{"formula": "SnS-type Janus monolayer Si2SeTe having Si–Se atoms on the top face and Si–Te atoms on the bottom face", "case": "zero polar displacement, variable-cell relaxed", "xc": "r²SCAN+rVV10", "remark": "not checked against measurements; the gap closes away from the polar form, so it's sensitive to the k-mesh", "energy relative to the polar phase [meV per 4-atom cell]": 167.54}
{"formula": "single GeS sheet adopting the SnS crystal structure", "case": "at -1% biaxial strain, in a form that is relaxed from a start with the two planes slid opposite ways, and the metals close together between the chalcogens, on the polar form's lattice", "xc": "DFT-r2SCAN", "remark": "not checked against measurements", "energy relative to the polar phase [meV per 4-atom cell]": 84.97}